DFT results

formula & case & method & remark & result \\
\hline
HfSSe (S-Hf-Se from the top) on GaSe in the AbbA AcB stacking & stacking sequence read from the bottom up, capital letters denote anions, lattice-matched by strain & rev-vdW-DF2 & not checked against measurements & out-of-plane potential difference (top minus bottom, in vacuum) -56.8 mV \\
vertically stacked bilayer of PtSSe over PtSe$_2$ (PtSSe ordered S-Pt-Se from below) in AbC BcA stacking & stacking sequence read from the bottom up, capital letters denote anions, lattice-matched by strain & rev-vdW-DF2 & not checked against measurements & out-of-plane potential difference (top minus bottom, in vacuum) 491.6 mV; rigid-layer shear mode frequency 11.7 1/cm; layer-breathing mode (LBM) frequency for rigid layers 28.1 1/cm \\
bilayer of H-MoSTe (S-Mo-Te from the bottom) in AbA AcA stacking & stacking listed bottom to top, anions in uppercase & rev-vdW-DF2 & not checked against measurements; rough, as the gap is nearly or fully closed & out-of-plane potential difference (top minus bottom, in vacuum) 2562.7 mV \\
van der Waals heterobilayer of ZnBr$_2$ (CdI$_2$ structure) on ZrS$_2$, antiparallel, in AbC BaC stacking & stacking sequence read from the bottom up, capital letters denote anions, lattice-matched by strain & rev-vdW-DF2 & not checked against measurements & out-of-plane potential difference (top minus bottom, in vacuum) 68.4 mV; rigid-layer shear mode frequency 13.1 1/cm; layer-breathing mode (LBM) frequency for rigid layers 33.6 1/cm \\
SnSSe (S-Sn-Se upward) on ZrS$_2$, AbC BaC stacked heterobilayer & stacking sequence read from the bottom up, capital letters denote anions, lattice-matched by strain & HSE06-D3(BJ) on r2SCAN+rVV10 geometries & not checked against measurements & out-of-plane potential difference (top minus bottom, in vacuum) 287.3 mV \\